DFT-PBEsol run on Si(100)-(2×1):H,NH2 (one of each per dimer, NH2 at the same end of every dimer in a row), band of the Hf-N stretch of NH bonded to Hf and Si (one mode per cell) at the reacting site after the step N-H* + HfCl4 → N-HfCl3* + HCl, 1.2 nm² supercell (remark: the product may have lower forms) finished: harmonic wavenumber = 582 cm-1
DFT (r2SCAN) run on germanium (Ge) [Fd-3m, No. 227], Ti interstitial at the 90° Shockley partial dislocation, Burgers vector 1/6⟨112⟩, line along ⟨110⟩, glide plane (111), core structure: glide set, with the double-period reconstruction, one defect per 16.1 Å of line (remark: this method missed its lab check in Si) finished: binding energy to the dislocation (positive if they attract, Fermi level 0.02 eV above the valence band) = 0.81 eV, binding energy to the dislocation (positive if they attract, Fermi level 0.24 eV above the valence band) = 1.03 eV
r²SCAN ΔSCF run on m-phase HfO2(001) contacted on both sides by Ti3AlC(001), Al atom (bonded to 1 O at 1.92 Å, 1 C at 2.05 Å and 4 Ti at 2.76 to 3.00 Å; bonded to the added C; in the electrode's outer plane) at interstitial C (0.5 Å outside the electrode's outer plane) in a stack (remark: atoms' shifts narrowly missed their lab check; one small model of the interface; the stack's own moments are left out) finished: core-level Al 2p binding energy (from the Fermi level, calibrated to one measured line) = 73.08 eV
RPBE//rev-vdW-DF2 run on the reaction CH3OH* → CH3O* + H* on Ir(111) precovered with 7.8 Cl per nm², 1.03 nm² cell (remark: the layer rearranges into a higher form than its reference, and a lower one may exist; the search may have missed a lower arrangement of the layer) finished: reverse activation barrier from the separately adsorbed products = 0.41 eV, energy of the transition state relative to the gas-phase reactant = 1.89 eV, energy of the transition state less that on the clean surface, both relative to the gas = 1.12 eV
PBEsol ΔSCF on r²SCAN+rVV10 geometries run on bare β-Si3N4 (10-10) surface, surface Si atom (bonded to 3 N, and to N of the adsorbate; 0.3 Å above the adsorbate-free surface's top heavy atom) beside intact adsorbed HNMe2, adsorption density 0.76 nm⁻² (remark: its lab check passed, but had no case like this; a bond of the surface opens) finished: core-level Si 2p3/2 binding energy (from the vacuum level of the adsorbate-free surface, calibrated to one measured line) = 107.90 eV, core-level Si 2p3/2 binding-energy shift (relative to the substrate's own line) = 0.63 eV
r²SCAN-D4//ωB97X-D3(BJ) run on the gas-phase dissociative ionization e⁻ + Ti(OMe)3(OSiMe3) → Ti(OMe)2(OSiMe3)⁺ + OCH3 + 2 e⁻ (remark: not checked against measurements) finished: thermochemical threshold energy at 0 K = 10.45 eV
rev-vdW-DF2 run on clean Ag(111), ordered monolayer of the amine C4H11N (R-NH2 → RNH2*, R = butyl) (remark: this kind of calculation missed its lab check; at one density or more, not every molecule is bonded to the surface) finished: packing density with the lowest energy per molecule (out of 3.97, 4.63 and 5.56) = 3.97 molecules/nm²
r²SCAN+rVV10//rev-vdW-DF2 run on reaction Ru(cymene)(tmm)* → Ru(CH2C(CH)CH2)(cymene)* + H* on Ru(0001) precovered with 5.0 O per nm², 1.59 nm² cell, cymene: p-cymene, tmm: trimethylenemethane (remark: the same calculation in rev-vdW-DF2 missed its lab check on clean surfaces' barriers; the barrier may be too low, as DFT didn't follow the whole path; the clean surface's value is doubtful) finished: energy of the transition state less that on the clean surface, both relative to the gas = 0.34 eV